We ran SevenNet-l3i5 (machine-learned potential) on neutral v_Ca (13-fold site) in Sn2Pd3Ca2 (R3m) (28-atom cell, from the pure elements) (remark: doubtful: the cell, or its vacuum, may be too small for this result) and found that its formation energy is 1.49 eV.

When Zn2Cu4Y (I4/mmm) is calculated with r2SCAN, the unit cell dimension a is 6.394 Å, the c lattice constant is 4.943 Å, the ρ is 7.787 g cm⁻³, the ⟨dNN⟩ is 2.493 Å and the minimum nearest-neighbour distance is 2.426 Å.

When Cd_Zn (site 1 of 2) in Zn2Sr2As3 (C2/m) (1 in 12) is calculated with HSE06, the substitution energy E_sub is 0.21 eV.

When a sheet of Hf2ZrSnS8 (C2/m) (3 layers) is calculated with r2SCAN+D3(BJ), the CBM depth below vacuum is 5.59 eV.

When Co(0001) (P6/mmm) (6.4 Å film) is calculated with PBEsol, the work function Φ is 4.92 eV. Experiment gives Co (P63/mmc) a work function of 5.2 eV (single crystal, (0001) face, angle-resolved photoemission).

When Ni7Fe5 (C2/m) is calculated with HSE06 (remark: doubtful: it includes the strain energy of another functional's geometry), the ΔEf is -0.10 eV atom⁻¹.

We ran r2SCAN+D3(BJ) on a 2D form of CaSr2I6 (C2/m) (2 layers) and found that its ionization potential is 7.04 eV.

We ran vdW-DF-cx on neutral v_Sr (8-fold site) in AlAu2Sr2 (C2/m) (30-atom cell) and found that its electronic density of states near the Fermi level (within about 0.4 eV) is 0.596 states/eV per atom.

We ran HSE06 on Mn_Fe in Ni5Pd2Fe (Pbam) (1 in 4) (remark: doubtful: the cell isn't fully relaxed) and found that its electronic density of states near the Fermi level (within about 0.4 eV) is 0.291 states/eV per atom, its spin polarisation near the Fermi level is -34.87 %, its net spin magnetisation per cell is 35.17 μ_B and its maximum local spin moment is 4.280 μ_B.

We ran PET-OMAD-S (machine-learned potential) on WNb2Si4Ge2 (C2) and found that its Hill shear modulus is 119.2 GPa, its VRH-averaged elastic modulus E is 290.5 GPa, its highest phonon frequency at q = 0 for the cell used in the calculation is 391.7 cm⁻¹, its enthalpy of mixing ΔH_mix from the C222 end members Nb2WSi6 and Nb2WGe6 is 13.61 meV/atom, its νH is 0.219 and its longitudinal wave velocity of the polycrystalline aggregate is 6.439 km s⁻¹.

When γ-AlTi (P4/mmm) is calculated with mBEEF, the electronic density of states near the Fermi level (within about 0.4 eV) is 0.790 states/eV per atom.

We ran HSE06 on B19′ TiNi(100) (5.6 Å film) and found that its calculated band-gap energy is 0.00 eV. When bulk TiNi (martensite, P21/m) is measured, the band gap is 0 eV (metallic, no gap).

We ran HSE06 on CuCo5 (P-6m2) and found that its calculated band-gap energy is 0.00 eV.

We ran HSE06 on PbBaCl4(101) (P4/mmm) (4.1 Å film) and found that its CBM depth below vacuum is 3.43 eV.

We ran HSEsol on neutral Hf_Sn in a sheet of SnHf2Se6 (36-atom cell) and found that its ionization potential is 6.41 eV.

We ran PBEsol on ordered Hg0.25Zn0.75Se0.75Te0.25 (Pm) and found that its Hill shear modulus is 22.17 GPa, its VRH-averaged elastic modulus E is 58.81 GPa and its νH is 0.326.